First-principles data

[vdW-DF-C09] SiSn [Pmma, orthorhombic], biaxially strained by +1.2% in the (001) plane: E_strain = 1.682 meV/atom, average in-plane stress (tensile positive) = 0.901 GPa
[HSE06] BeCdZn2Te4 (beryllium cadmium zinc telluride) [Cm, monoclinic]: alloy formation enthalpy from the Cm parent compounds BeZnTe2 and CdZnTe2 = 25.68 meV/atom
[PET-OMAD-S (machine-learned potential)] Y2GaAl intermetallic [P4/mmm, tetragonal] (remark: without LO-TO splitting): highest phonon wavenumber at q = 0 (without LO–TO splitting) = 231 cm^-1
[GGA-PBEsol] pyrochlore Ca2Ta2O7, -1.5% strain applied along the [111] axis: lowest zone-center optical phonon frequency (negative if imaginary) = 46.09 cm^-1, relative permittivity ε_r (electronic contribution, averaged over directions) = 4.934, zero-frequency electronic refractive index (directional average) = 2.221, birefringence n_∥ − n_⊥ relative to the optic axis = -0.010
[PET-OMat-S (machine-learned potential)] CdYAuGa [F-43m]: mean atomic volume = 20.9 Å³/atom
[r2SCAN+D3(BJ)] ZrTi2SnS8 (zirconium titanium tin sulfide) [P2/m, monoclinic], +1.5% (001) biaxial strain, out-of-plane dimension fixed: lowest zone-center optical phonon frequency (negative if imaginary) = -94.54 cm^-1
[r2SCAN+rVV10] YPdAl5 intermetallic [P4/mmm, tetragonal]: heat of formation = -0.55 eV/atom
[MS1] ZnScSe2 (zinc scandium selenide) [P4/mmm, tetragonal]: mean atomic volume = 20.5 Å³/atom
[r²SCAN] La2Ir2Ni intermetallic [Immm, orthorhombic], +4.5% (001) biaxial strain, out-of-plane dimension fixed: mean distance to the closest neighbouring atom = 2.763 Å, min. Ni–1NN distance = 2.630 Å, longest Ni bond length in the first coordination shell = 2.630 Å
[rSCAN] Au2ZnGe (gold zinc germanide) [Fm-3m, cubic]: near-Fermi-level density of states (DOS, window half-width ≈ 0.2 eV) = 0.428 states/eV per atom, mean Fermi speed = 9.431 10⁵ m/s
[r²SCAN] SnSSe [I212121, orthorhombic] (remark: without LO-TO splitting): highest phonon wavenumber at q = 0 (without LO–TO splitting) = 337 cm^-1
[PET-MAD-S 1.6 (machine-learned potential)] CdMg3S2Te2 [Pm, monoclinic], +1.5% (001) biaxial strain, out-of-plane dimension fixed: E_strain = 3.950 meV/atom, average in-plane stress (tensile positive) = 1.433 GPa
[GGA-PBEsol] Ga4P2AsSb [I-42m, tetragonal] (remark: without LO-TO splitting): highest phonon wavenumber at q = 0 (without LO–TO splitting) = 333 cm^-1
[LAK] LaZnAl intermetallic [Imm2, orthorhombic]: near-Fermi-level density of states (DOS, window half-width ≈ 0.4 eV) = 0.486 states/eV per atom
[LDA] RbPdO6Br [P312]: mean atomic volume = 14.6 Å³/atom
[r2SCAN+SOC] HfV3C2N2 [Pmmm, orthorhombic]: near-Fermi-level density of states (DOS, window half-width ≈ 0.2 eV) = 0.562 states/eV per atom
[r²SCAN] Na2AgAuSe2 (sodium silver gold selenide) [P-6m2, hexagonal]: lowest zone-center optical phonon frequency (negative if imaginary) = 32.91 cm^-1
[MACE-MPA-0 (machine-learned potential)] La3Y3Zn3AlIn2 [Imm2, orthorhombic] (remark: without LO-TO splitting): highest phonon wavenumber at q = 0 (without LO–TO splitting) = 204 cm^-1
[PET-OMAD-S (machine-learned potential)] Sc5Al3N8 (scandium aluminum nitride) [Immm, orthorhombic]: heat of formation = -1.70 eV/atom
[GGA-PBEsol] SnGe5C2 [Cmm2], at 2 GPa (remark: doubtful: the cell's symmetry or starting geometry may have kept it from a lower structure): longest Ge bond length in the first coordination shell = 2.514 Å, volume change = -2.051 %
[LDA] Hf2GaAs3 (hafnium gallium arsenide) [P-4m2, tetragonal] (remark: doubtful: it includes the strain energy of another functional's geometry): heat of formation = -0.79 eV/atom
[LDA] TaMoAsP [Imm2]: near-Fermi-level density of states (DOS, window half-width ≈ 0.2 eV) = 0.380 states/eV per atom, mean Fermi speed = 4.826 10⁵ m/s
[LDA] CaAl2S4 (calcium aluminum sulfide) [R-3m, rhombohedral]: mean atomic volume = 21.3 Å³/atom
[LDA] MgLu3N [Pm-3m] (remark: without LO-TO splitting): highest phonon wavenumber at q = 0 (without LO–TO splitting) = 390 cm^-1